DFT results

Q: What does PBE give for a nanosheet of BiSScTe2 (both in-plane lattice constants changed by +3%) (remark: doubtful)?
A: The E_vac − E_CBM is 5.24 eV.

Task: estimate the WC result for AgAlPtRu2 (space group I4mm) (+4.5% uniaxial deformation along [110], cell otherwise fixed).
Answer: electronic density of states near the Fermi level (within about 0.2 eV) 1.220 states/eV per atom and stress along the uniaxial loading direction (positive for tension) 12.62 GPa